First-principles data

P63/mmc MoTe2(0001) on I41/a HfGeO4(112) by r2SCAN+rVV10 → work of separation 0.47 J/m², shortest distance across 3.06 Å, interface dipole -0.66 eV
hexagonal Ti$_2$GaC (0001)/cubic AlP (110) interface by r2SCAN+rVV10 (remark: this method failed a lab check: work of separation) → work of separation 3.18 J/m²